First-principles data

## amorphous Al2O3/amorphous In3GaZn2O8 heterostructure, interstitial H (charge +1; 6.8 Å into the amorphous In3GaZn2O8 from the interface; nearest its centre are H at 0.0 Å, O at 1.0 Å and O at 1.7 Å) in a stack
PBEsol on HSE06 geometries results
remark: atoms' shifts narrowly missed their lab check; one small model of the interface
Zn 2p ΔBE due to the defect (initial state, single atom, r = 3.4 Å from the defect centre): 0.30 eV
In 3d ΔBE due to the defect (initial state, single atom, r = 3.5 Å from the defect centre): 0.18 eV
O 1s ΔBE due to the defect (initial state, single atom, r = 3.5 Å from the defect centre): 0.21 eV